Computed values

| Crystal | Space group | System | lab value | Functional | Electron affinity [eV] |
|---|---|---|---|---|---|
| ZnSiO3 | C2/m | (100) surface, 11.8 Å film | - | HSE06@PBE | 4.47 |
| Ge2STe(010) surface | Cm, #8 | film thickness 8.1 Å | - | LDA | 4.29 |
| Hf3TiSe8 | - | Se_Hf^{0} in a sheet, 36-atom supercell | - | HSE06 | 4.92 |
| TiO2(B) | C2/m | (001) surface, 18.8 Å film | TiO2 (phase not stated): electron affinity 4.1 eV | PBE | 4.38 |
| NaBiF4(11-20) surface | R-3m, #166 | film thickness 4.1 Å | - | PBEsol | 2.53 |
| MgCd2S3(100) surface | Pmn21, #31 | film thickness 8.2 Å | - | r2SCAN | 3.82 |
| rhombohedral BN | - | 2D slab, 1L | BN (cubic, F-43m): electron affinity -0.3 eV | vdW-DF2 | 1.35 |
| CdMgCl4 | - | 2D slab | - | HSE06@PBE | 3.44 |
| 4H-SnS2 | - | 2D slab, 2-layer | SnS2 (P-3m1): electron affinity 4.16 eV (single crystal, 300 K, slight surface contamination, possible band bending, XPS and IPES) | LDA | 5.58 |
| Si2GeN4 | P21/m | (010) surface, 7.5 Å film | - | HSE06@PBE | 4.54 |
| chalcopyrite AgGaS2(110) surface | I-42d, #122 | film thickness 4.1 Å | - | HSE06@PBE | 3.63 |
| Ga3AsSb2(100) surface | Imm2, #44 | film thickness 6.4 Å | - | PBE | 4.54 |
| CuPt-ordered Ga2PAs(11-20) surface | - | film thickness 5.9 Å | - | PW91 | 4.85 |
| Cs2HfCl6 | Fm-3m | (111) surface, 11.9 Å film | - | PBE | 2.53 |
| LaYO3 | - | thin (010)-oriented layer, thickness ≈ 8 Å, indices referred to the ordered cell, Lu substituted for the outermost La | - | r2SCAN | 1.68 |
| BiSc2N3(010) surface | Immm, #71 | film thickness 9.6 Å | - | HSE06 | 1.67 |